Calculated properties

vdW-DF2 run on AlCl3 adsorbed on bare Ru(0001), coverage 0.99 per nm², intact (remark: at best metastable, as a reacted form is lower in r2SCAN+rVV10) finished: shortest bond from adsorbate Al to surface Ru = 2.55 Å
rev-vdW-DF2 run on adsorbed Al(CH3CH(CH2)CH3)F on RuAl(100) with Al termination finished: shortest bond from adsorbate Al to surface Ru = 2.43 Å, shortest bond from adsorbate Al to surface Al = 2.67 Å, shortest bond from adsorbate F to surface Al = 1.91 Å, Al-C bond length within the adsorbate = 1.98 Å, longest C-C bond length within the adsorbate = 1.54 Å, Al-F bond length within the adsorbate = 1.84 Å